At the r2SCAN+rVV10 level, Föppl-structure Li2O2 shows a magnetic moment per atom of 0.00 μB/atom.

At the the study of adsorption in the RPA (on RPBE's orbitals and r2SCAN's structures) level, the (110) chalcopyrite BeSiAs2 surface [I-42d] (sites: 1) shows a CO adsorption energy (RPA) of -0.50 eV.

According to DD-RSH-CAM with spin-orbit coupling, ThGeO4 [I41/a] has a calculated bandgap energy of 7.42 eV.

According to HSE06, KP [P212121] has a calculated bandgap energy of 1.82 eV.

At the the study of a defect (r2SCAN+rVV10, against HSE06's band edges) level, the point defect Zn(i) in Sn(SCN)F [Pnma] shows a defect formation energy E_f (EF at midgap, most favorable chemical potentials) of 3.18 eV and an interstitial formation energy at mid-gap (elemental reference) of 1.75 eV.

According to r²SCAN, the (010) Sc7Ga2Te2 surface [Imm2] (remark: on the Sc side of (010), next to Sc) has an adsorption energy ΔE_ads of H2 dissociated into neighboring fragments, calculated with r2SCAN of -2.21 eV.

According to r²SCAN, antiperovskite Sc3InB [Pm-3m] has a bulk elastic modulus of 83 GPa.

According to r²SCAN, Zr54Cu [P-3m1] (spin-restricted) has a ΔEf of 0.04 eV/atom.